Simulation summary

r²SCAN+rVV10 run on bare Cu(111), RuO4 adsorbed on a full inhibitor layer of butylamine (bound by BuNH2 → C4H10N* + ½ H2; 6.1 per nm²), less one molecule per cell,, 1.48 nm² cell finished: minimum interatomic distance between O of the adsorbed molecule and Cu of the substrate surface = 1.93 angstrom, height of the precursor Ru atom above the topmost heavy atom of the undisturbed layer = -4.0 angstrom, Q_Bader(adsorbate) = -1.86 e